r²SCAN+rVV10 gives BaSrAg2As2 (P-3m1, trigonal) a density-of-states mass of conduction electrons of 0.085 m_0, an electron effective density of states (Nc) at room temperature of 6.2e+17 cm^-3, an energy of the next conduction band above the lowest one of 0.56 eV, a valence-band hole effective mass of 0.18 m_0, a hole density-of-states effective mass of 0.35 m_0 and a valence band effective density of states Nv at room temperature of 5.3e+18 cm^-3. r²SCAN+U+rVV10 gives RbNa2VCl6 (R3, rhombohedral) a density-of-states mass of conduction electrons of 4.2 m_0, an electron effective density of states (Nc) at room temperature of 2.1e+20 cm^-3, a separation between the lowest conduction band and the next one of the same spin of 1.51 eV, a separation between the spin-up and spin-down conduction band minima of 1.22 eV, a valence-band hole effective mass of 13 m_0 and a hole density-of-states effective mass of 9.9 m_0. r²SCAN+rVV10 predicts that K3La2CeS6 (C2/m, monoclinic) has a density-of-states mass of conduction electrons of 1.5 m_0, an electron effective density of states (Nc) at room temperature of 4.6e+19 cm^-3, a separation between the lowest conduction band and the next one of the same spin of 0.04 eV, a separation between the spin-up and spin-down conduction band minima of 0.05 eV, a hole density-of-states effective mass of 19 m_0 and a valence band effective density of states Nv at room temperature of 2.1e+21 cm^-3. r²SCAN+rVV10 predicts that RbTlTeSe4 (Cm, monoclinic) has a density-of-states mass of conduction electrons of 0.72 m_0, an electron effective density of states (Nc) at room temperature of 1.5e+19 cm^-3, an energy of the next conduction band above the lowest one of 0.62 eV, a valence-band hole effective mass of 0.79 m_0, a hole density-of-states effective mass of 2.0 m_0 and a valence band effective density of states Nv at room temperature of 6.8e+19 cm^-3. r²SCAN+rVV10 gives C34H26 (P-1, triclinic) a density-of-states mass of conduction electrons of 5.0 m_0, an electron effective density of states (Nc) at room temperature of 2.8e+20 cm^-3, an energy of the next conduction band above the lowest one of 0.64 eV, a valence-band hole effective mass of 5.1 m_0, a hole density-of-states effective mass of 5.8 m_0 and a valence band effective density of states Nv at room temperature of 3.5e+20 cm^-3. r2SCAN predicts that CaTmCuSe2S (Cmcm, orthorhombic) has a density-of-states mass of conduction electrons of 0.68 m_0, an electron effective density of states (Nc) at room temperature of 1.4e+19 cm^-3, an energy of the next conduction band above the lowest one of 0.42 eV, a valence-band hole effective mass of 0.98 m_0, a hole density-of-states effective mass of 1.3 m_0 and a valence band effective density of states Nv at room temperature of 3.6e+19 cm^-3. r2SCAN predicts that Ba2ZnAmO6 (Fm-3m, cubic) has a density-of-states mass of conduction electrons of 16 m_0, an electron effective density of states (Nc) at room temperature of 1.6e+21 cm^-3, a separation between the lowest conduction band and the next one of the same spin of 0.75 eV, a valence-band hole effective mass of 6.0 m_0, a hole density-of-states effective mass of 7.0 m_0 and a valence band effective density of states Nv at room temperature of 4.7e+20 cm^-3. r2SCAN predicts that NaLiBaGeS4 (I-4, tetragonal) has a density-of-states mass of conduction electrons of 0.54 m_0, an electron effective density of states (Nc) at room temperature of 9.9e+18 cm^-3, an energy of the next conduction band above the lowest one of 1.97 eV, a valence-band hole effective mass of 1.6 m_0, a hole density-of-states effective mass of 1.6 m_0 and a valence band effective density of states Nv at room temperature of 4.9e+19 cm^-3. r²SCAN+rVV10 predicts that Cs2SiOS2 (P-1) has a density-of-states mass of conduction electrons of 0.44 m_0, an electron effective density of states (Nc) at room temperature of 7.3e+18 cm^-3, an energy of the next conduction band above the lowest one of 0.76 eV, a valence-band hole effective mass of 9.3 m_0, a hole density-of-states effective mass of 11 m_0 and a valence band effective density of states Nv at room temperature of 9.3e+20 cm^-3. r²SCAN+U+rVV10 gives TlCaTiBr6 (C2/c, monoclinic) a density-of-states mass of conduction electrons of 2.5 m_0, an electron effective density of states (Nc) at room temperature of 1e+20 cm^-3, a separation between the lowest conduction band and the next one of the same spin of 0.00 eV, a separation between the spin-up and spin-down conduction band minima of 0.65 eV, a valence-band hole effective mass of 4.7 m_0 and a hole density-of-states effective mass of 4.0 m_0. r²SCAN+rVV10 predicts that C9H8F7NSi (P-1) has a density-of-states mass of conduction electrons of 6.7 m_0, an electron effective density of states (Nc) at room temperature of 4.3e+20 cm^-3, an energy of the next conduction band above the lowest one of 0.01 eV, a valence-band hole effective mass of 19 m_0, a hole density-of-states effective mass of 9.9 m_0 and a valence band effective density of states Nv at room temperature of 7.8e+20 cm^-3. r2SCAN predicts that Rb2Ga2As2O7 (P-3m1) has a density-of-states mass of conduction electrons of 2.9 m_0, an electron effective density of states (Nc) at room temperature of 1.2e+20 cm^-3, an energy of the next conduction band above the lowest one of 0.69 eV, a valence-band hole effective mass of 7.4 m_0, a hole density-of-states effective mass of 23 m_0 and a valence band effective density of states Nv at room temperature of 2.7e+21 cm^-3. r²SCAN+U+rVV10 predicts that FeSeCl7 (P1, triclinic) has a density-of-states mass of conduction electrons of 9.0 m_0, an electron effective density of states (Nc) at room temperature of 6.7e+20 cm^-3, a separation between the lowest conduction band and the next one of the same spin of 0.01 eV, a separation between the spin-up and spin-down conduction band minima of 0.02 eV, a valence-band hole effective mass of 8.3 m_0 and a hole density-of-states effective mass of 7.2 m_0. r²SCAN+rVV10 predicts that Na2TlNbSe4 (Fmm2, orthorhombic) has a density-of-states mass of conduction electrons of 1.2 m_0, an electron effective density of states (Nc) at room temperature of 3.2e+19 cm^-3, an energy of the next conduction band above the lowest one of 0.45 eV, a valence-band hole effective mass of 0.90 m_0, a hole density-of-states effective mass of 1.4 m_0 and a valence band effective density of states Nv at room temperature of 4.1e+19 cm^-3. r²SCAN+rVV10 predicts that BaIn2As2 (P2_1/m, monoclinic) has a density-of-states mass of conduction electrons of 0.32 m_0, an electron effective density of states (Nc) at room temperature of 4.6e+18 cm^-3, an energy of the next conduction band above the lowest one of 0.33 eV, a valence-band hole effective mass of 0.63 m_0, a hole density-of-states effective mass of 0.82 m_0 and a valence band effective density of states Nv at room temperature of 1.9e+19 cm^-3. r2SCAN predicts that NaAtO2F2 (Cmcm) has a density-of-states mass of conduction electrons of 3.0 m_0, an electron effective density of states (Nc) at room temperature of 1.3e+20 cm^-3, an energy of the next conduction band above the lowest one of 0.10 eV, a valence-band hole effective mass of 2.3 m_0, a hole density-of-states effective mass of 15 m_0 and a valence band effective density of states Nv at room temperature of 1.5e+21 cm^-3.